First-principles data

one-shot HSE06 on r2SCAN+rVV10 orbitals and geometries run on a free-standing (001) film of 3 cation layers cut from tetragonal (P42/nmc) ZrO2, indexed on a 3.6 × 3.6 × 5.2 Å cell, bare (remark: not checked against measurements; the k-mesh can miss a band edge) finished: ionisation energy (mean of both faces) = 8.37 eV, electron affinity (mean of both faces) = 3.17 eV, calculated band gap (counting any surface states) = 5.2 eV